First-principles data

delta-Al3Ni2 in P-3m1 (+2.25% shear strain between [0001] and [11-20]) was studied in PBEsol+DMFT, where its largest lasting moment of a d shell in the paramagnet equals 0.023 μB, its largest instantaneous moment of a d shell equals 0.938 μB and its mass enhancement of the quasiparticles equals 1.103.
Within r2SCAN meta-GGA, HfGeO4 (hafnium germanate) in Cmmm, orthorhombic ((001)-plane biaxial strain: +2%) (remark: without LO-TO splitting) is found to have a top optical phonon of 788 cm⁻¹.
Within r2SCAN meta-GGA, Sr2ScWS3O3 in Cm is found to have a density of 5.085 g/cm³, a mean distance to the nearest neighbour of 2.210 Å, a lattice constant a of 8.985 Å, a lattice constant b of 7.842 Å, a lattice constant c of 6.756 Å and a β of the conventional cell of 131.2 °.
Ga2AlPSb2 in Imm2, orthorhombic was studied in WC, where its lowest optical phonon at the zone centre (negative if imaginary) equals 54.93 cm⁻¹.